First-principles data

[HSE06 on r2SCAN geometries] amorphous oxide with a metal composition of In:Ga:Zn = 4:1:1, Zn atom (bonded to 4 O; 3.20 Å from the defect) at interstitial H (charge -1; as a hydroxyl; nearest metals Zn at 2.2 Å, In at 2.4 Å, In at 2.6 Å, Ga at 2.7 Å and Zn at 3.2 Å) (remark: such values missed their lab check; a learned potential made the glass; the structure isn't a minimum in HSE06; metals trap two of the electrons, and in HSE06 such forms are almost never as stable as charge +1; includes a lasting rearrangement of the glass): ⁶⁷Zn NQCC (C_Q) = 27.0 MHz
[r2SCAN] amorphous InGaZnO4, Zn atom (bonded to 4 O; 3.13 Å from the defect) at interstitial H (charge -1; as a hydroxyl; nearest metals Ga at 2.4 Å, Ga at 2.4 Å, Zn at 2.6 Å, Zn at 3.1 Å and Zn at 3.1 Å) (remark: such values missed their lab check; a learned potential made the glass; metals trap two of the electrons, and in HSE06 such forms are almost never as stable as charge +1; includes a lasting rearrangement of the glass): ⁶⁷Zn NQCC (C_Q) = 26.6 MHz, EFG asymmetry parameter η = 0.70
[r2SCAN] gallium zinc oxide (amorphous, 1 Ga per 5 Zn), Zn atom (bonded to 4 O at 1.89 to 2.13 Å) (the lower in coupling of 2 such), defect-free, quenched sample 1 (remark: such values missed their lab check; a learned potential made the glass): ⁶⁷Zn NQCC (C_Q) = 27.8 MHz, EFG asymmetry parameter η = 0.76
[r2SCAN] amorphous In-Ga-Zn oxide (In:Ga:Zn = 3:1:1), Zn atom (bonded to 4 O; 3.44 Å from the defect) at an O vacancy (charge +2; the missing O was bonded to 2 In and 2 Zn; nearest metals In at 2.0 Å, Zn at 2.3 Å, Zn at 2.3 Å, In at 3.0 Å and Zn at 3.4 Å) (remark: such values missed their lab check; a learned potential made the glass; includes a lasting rearrangement of the glass): ⁶⁷Zn NQCC (C_Q) = 15.7 MHz, EFG asymmetry parameter η = 0.77
[r2SCAN] amorphous oxide with a metal composition of In:Ga:Zn = 1:3:6, Zn atom (bonded to 3 O; to 4 O without the defect; 2.88 Å from the defect) at interstitial H (charge -1; as a hydroxyl; nearest metals Zn at 2.5 Å, Ga at 2.5 Å, In at 2.6 Å, Zn at 2.6 Å and Zn at 2.9 Å) (remark: such values missed their lab check; a learned potential made the glass; metals trap two of the electrons, and in HSE06 such forms are almost never as stable as charge +1; includes a lasting rearrangement of the glass): ⁶⁷Zn NQCC (C_Q) = 20.9 MHz, EFG asymmetry parameter η = 0.61
[r2SCAN] gallium zinc oxide (amorphous, 1 Ga per 1 Zn), Zn atom (bonded to 4 O at 1.95 to 2.11 Å), defect-free, quenched sample 2 (remark: such values missed their lab check; a learned potential made the glass): ⁶⁷Zn NQCC (C_Q) = -22.5 MHz, EFG asymmetry parameter η = 0.74
[r2SCAN] amorphous oxide with a metal composition of In:Ga:Zn = 3:1:2, Zn atom (bonded to 5 O at 1.99 to 2.39 Å), defect-free, quenched sample 5 (remark: such values missed their lab check; a learned potential made the glass; the sign means little, as η is near 1): ⁶⁷Zn NQCC (C_Q) = -18.2 MHz, EFG asymmetry parameter η = 1
[r2SCAN] amorphous oxide with a metal composition of In:Ga:Zn = 1:1:4, Zn atom (bonded to 4 O; 3.55 Å from the defect) at an O vacancy holding one H (charge +1; as H on metal; the missing O was bonded to 4 Zn; nearest metals Zn at 2.0 Å, Zn at 2.0 Å, Zn at 2.0 Å, Zn at 3.0 Å and Zn at 3.4 Å) (remark: such values missed their lab check; a learned potential made the glass): ⁶⁷Zn NQCC (C_Q) = 24.0 MHz, EFG asymmetry parameter η = 0.02
[HSE06 on r2SCAN geometries] amorphous oxide with a metal composition of In:Ga:Zn = 10:1:1, Zn atom (neighbours O at 2.05, 2.11, 2.12, 2.17 and 2.23 Å; H at 1.82 Å; nearest metal In at 2.89 Å; 1.82 Å from the defect) at interstitial H (charge -1; as H on metal; nearest metals Zn at 1.8 Å, In at 2.0 Å, In at 2.1 Å, Zn at 3.2 Å and In at 3.3 Å) (remark: such values missed their lab check; a learned potential made the glass; usually not the lowest form at this charge): ⁶⁷Zn NQCC (C_Q) = 9.4 MHz, EFG asymmetry parameter η = 0.35
[LAK on r2SCAN geometries] amorphous In-Ga-Zn oxide (In:Ga:Zn = 5:1:3), Zn atom (neighbours O at 1.89, 1.90 and 1.90 Å; nearest metal Zn at 3.06 Å; 2.28 Å from the defect) at an O vacancy (charge +2; the missing O was bonded to 2 In and 2 Zn; nearest metals Zn at 2.3 Å, In at 2.6 Å, Zn at 2.8 Å, In at 2.8 Å and Ga at 3.1 Å) (remark: such values missed their lab check; a learned potential made the glass; includes a lasting rearrangement of the glass): ⁶⁷Zn NQCC (C_Q) = 55.7 MHz, EFG asymmetry parameter η = 0.22
[HSE06 on r2SCAN geometries] amorphous oxide with a metal composition of In:Ga:Zn = 2:1:1, Zn atom (with a share of the trapped electrons; neighbours O at 1.92 and 1.95 Å; nearest metal Ga at 2.45 Å; 1.55 Å from the defect) at an O vacancy (charge 0; the missing O was bonded to 1 In, 1 Ga and 1 Zn; nearest metals Zn at 1.5 Å, Ga at 1.7 Å, In at 2.1 Å, Ga at 2.9 Å and Zn at 3.5 Å) (remark: such values missed their lab check; a learned potential made the glass): ⁶⁷Zn NQCC (C_Q) = 45.9 MHz, EFG asymmetry parameter η = 0.50
[r2SCAN] amorphous oxide with a metal composition of In:Ga:Zn = 4:2:3, Zn atom (bonded to 4 O; 3.57 Å from the defect) at interstitial H (charge -1; as H on metal; nearest metals Zn at 1.6 Å, In at 2.1 Å, In at 2.9 Å, In at 3.0 Å and In at 3.1 Å) (remark: such values missed their lab check; a learned potential made the glass; usually not the lowest form at this charge): ⁶⁷Zn NQCC (C_Q) = -28.9 MHz, EFG asymmetry parameter η = 0.70
[LAK on r2SCAN geometries] amorphous oxide with a metal composition of In:Ga:Zn = 2:1:3, Zn atom (bonded to 4 O; 2.38 Å from the defect) at interstitial H (charge +1; as a hydroxyl; nearest metals Zn at 2.3 Å, Zn at 2.4 Å, Ga at 2.5 Å, In at 2.9 Å and In at 2.9 Å) (remark: such values missed their lab check; a learned potential made the glass): ⁶⁷Zn NQCC (C_Q) = 28.6 MHz
[HSE06 on r2SCAN geometries] gallium zinc oxide (amorphous, 2 Ga per 1 Zn), Zn atom (bonded to 4 O at 1.88 to 2.20 Å), defect-free, quenched sample 2 (remark: such values missed their lab check; a learned potential made the glass): ⁶⁷Zn NQCC (C_Q) = 26.2 MHz
[HSE06 on r2SCAN geometries] indium zinc oxide (amorphous, 1 In per 1 Zn), Zn atom (bonded to 4 O; 3.87 Å from the defect) at an O vacancy (charge +2; the missing O was bonded to 1 In and 3 Zn; nearest metals Zn at 2.0 Å, Zn at 2.2 Å, Zn at 2.5 Å, In at 2.6 Å and Zn at 3.4 Å) (remark: such values missed their lab check; a learned potential made the glass): ⁶⁷Zn NQCC (C_Q) = 11.5 MHz
[LAK on r2SCAN geometries] indium zinc oxide (amorphous, 1 In per 5 Zn), Zn atom (bonded to 3 O and 1 H; to 4 O without the defect; 1.67 Å from the defect) at interstitial H (charge -1; as H on metal; nearest metals Zn at 1.7 Å, Zn at 1.7 Å, In at 2.7 Å, In at 3.0 Å and Zn at 3.0 Å) (remark: such values missed their lab check; a learned potential made the glass; usually not the lowest form at this charge): ⁶⁷Zn NQCC (C_Q) = 14.0 MHz